| Compound | Case | Functional | Remark | Quadrupole coupling C_Q of ¹⁷O [MHz] | Field-gradient asymmetry η |
|---|---|---|---|---|---|
| amorphous oxide with a metal composition of In:Ga:Zn = 1:2:1 | O atom (of a hydroxyl; neighbours Ga at 1.90 Å (which has 4 O), Ga at 1.97 Å (5 O); H at 0.971 Å; 0.97 Å from the defect) at interstitial H (charge +1; as a hydroxyl; nearest metals Ga at 2.4 Å, Ga at 2.4 Å, Zn at 2.4 Å, Ga at 2.7 Å and Zn at 2.8 Å) | LAK on r2SCAN geometries | such values missed their lab check; a learned potential made the glass; the sign means little, as η is near 1 | -6.70 | 0.82 |